First-principles data

Crystal & Symmetry & Case & Theory & Remark & Result \\
\hline
Na2Ta4O11 & R-3c & point defect Ni_Ta, Wyckoff 18e, x = 0.36, y = 0, z = 0.25 & r2SCAN with HSE06 band edges & further charges may be stable & PL FWHM (300 K, hole capture, initial charge -3) 0.64 eV \\
Ca2Pt3O8 & R-3m & point defect Cl_O, 6c site (0, 0, 0.1) & r2SCAN with HSE06 band edges & further charges may be stable & PL band width W(300 K) for electron capture by the +1 state 0.50 eV \\
t-zirconia & - & point defect Mn_Zr & r2SCAN with HSE06 band edges & - & PL FWHM (300 K, hole capture, initial charge -2) 0.66 eV \\
CaSn2F6 & P-1 & point defect H_i & r2SCAN+rVV10 with HSE06 band edges & - & PL FWHM (300 K, hole capture, initial charge -1) 0.63 eV \\
ordered Mg0.75Zn0.25O & P-43m & point defect Co_Mg & r2SCAN with HSE06 band edges & further charges may be stable & PL FWHM (300 K, hole capture, initial charge 0) 0.59 eV \\